Computed values

baddeleyite-type HfO2, interstitial Hf, charge -1, spin 1/2, about C1 symmetry, nucleus: Hf with 7 O at 2.03 to 2.27 Å, 5.09 Å from the atom with the most spin by PBEsol on HSE06 geometries -> net spin on the atom (in its Voronoi cell) 0.014 electrons
Si(111) with an on-top H monolayer (one per top Si) plus an additional 5.2 HCl per nm², recoil ejection of SiCl3 from the surface, SiCl3 group with 1 Si–Si back-bond and its Si at 1.72 Å below the outermost atom, launched as a whole with 6.102 eV along the outward normal, 1.15 nm² surface cell, T = 0 K, single trajectory by r²SCAN molecular dynamics -> kinetic energy of the SiCl3 along the normal (at 18.39 fs) 5.69 eV, kinetic energy of the SiCl3 along the normal (at 35.99 fs) 4.91 eV, kinetic energy of the SiCl3 along the normal (at 55.79 fs) 3.99 eV, kinetic energy of the SiCl3 along the normal (at 77.79 fs) 3.03 eV, kinetic energy of the SiCl3 along the normal (at 104.19 fs) 2.06 eV, kinetic energy of the SiCl3 along the normal (at 137.19 fs) 1.14 eV
solid Ti(C14H24N)(C7H7) (C14H24N has SMILES Cc1c(C(C)(C)C)[n-]c(C(C)(C)C)c1C, C7H7 has SMILES C1=CC=C[CH-]C=C1), molecular crystal, space group P212121, 4 formula units per primitive cell, hypothetical packing copied from the Zr analogue by rev-vdW-DF2 -> density 1.258 g/cm³, shortest lattice constant 9.477 Å, middle lattice constant 13.779 Å, longest lattice constant 13.958 Å
Hf0.5Zr0.5O2 + 6.25 at.% Y (cation basis), orthorhombic Pbca, antipolar, with 1.56% of O sites empty to balance the dopant charge, lattice-matched to the polar phase's (001) plane under 0% biaxial strain, own minimum-energy orientation, cation disorder from a single Hf15Zr15Y2O63 SQS by r²SCAN+rVV10 (remark: not checked against measurements) -> shortest edge of the pseudocubic cell 5.055 Å, middle edge of the pseudocubic cell 5.081 Å, longest edge of the pseudocubic cell 5.262 Å
corundum (Al2O3), S dopant on an O site, net spin moment: 1 μB for charge +3, 0 μB for charge +2, metastable defect configuration for charge +2 by HISS (remark: it has rearranged away from the named sites; one charge is never the lowest (negative U)) -> mass-weighted displacement ΔQ between the charge states (+3/+2) 6.78 amu^½ Å, largest displacement of an atom between the charge states (+3/+2) 0.80 Å
1L-SnTe in the SnS-type phase, ε_zigzag = -2%, armchair axis fixed, relaxed from a polar configuration by r²SCAN+rVV10 (remark: not checked against measurements) -> shortest Sn-Te distance (Sn with 5 neighbors) 2.90 Å, longest Sn-Te distance (Sn with 5 neighbors) 3.34 Å
amorphous InGaZnO4 of low density (5.24 g/cm³), Ga atom (bonded to 4 O; 3.89 Å from the defect) at interstitial H (charge -1; as a hydroxyl; nearest metals Ga at 2.4 Å, Zn at 2.5 Å, Zn at 2.5 Å, In at 2.6 Å and In at 3.1 Å) by HSE06 on r²SCAN geometries (remark: such values missed their lab check; a learned potential made the glass; metals trap two of the electrons, and in HSE06 such forms are almost never as stable as charge +1; includes a lasting rearrangement of the glass) -> quadrupole coupling C_Q of ⁷¹Ga -11.5 MHz
SiO2 (amorphous, dried, strained and exposed Si, free OH: 1.4/nm²), surface Si atom (bonded to 5 O; 2.0 Å below the adsorbate-free surface's top heavy atom) beside reacted SiPh(OMe)3 (split into C8H11O2Si (on O) and CH3O (on Si)), adsorbate coverage of 0.69 per nm² by r²SCAN+rVV10 (remark: one small patch, and a learned potential made the glass; the surface is metastable, as it has a lower form; other products may be lower) -> shortest bond length Si-O 1.68 Å, longest bond length Si-O 2.01 Å